Calculated properties

## Au3InSbBi(100) in #11, 14.8 Å thick layer
rev-vdW-DF2 results
calculated band gap: 0.00 eV

## LiCl in #194
DD-r²SCANH results
calculated widest gap near the Fermi level: 9.785 eV
calculated gap between filled and empty levels: 9.785 eV
expt.: LiCl (phase not stated): band gap = 9.4 eV (minimum gap)

## YAgSn(10-10) in #186, 12.1 Å thick layer
r²SCAN results
density of states within about 0.2 eV of the Fermi level: 0.416 states/eV per atom

## FeAsTe in P21/c, (110) surface, 8.2 Å film
GGA-PBEsol results
remark: doubtful
work function: 4.53 eV